Computed values

| compound | space group | case | measured | functional | computed minimum direct band gap [eV] |
|---|---|---|---|---|---|
| InGaZnO₄ | R3m | +1.5% biaxial strain in the (0001) plane, other dimensions held | unstrained InGaZnO4 (R-3m): band gap = 3.5 eV (single crystal) | DFT (r2SCAN) | 1.675 |